With r²SCAN, we obtain for tetragonal Pt5MnSb [P4/mmm] an E_f of -0.45 eV per atom. Calculations on orthorhombic Sn3Mg5Sr [Cmcm] with r²SCAN yield an E_f of -0.34 eV per atom.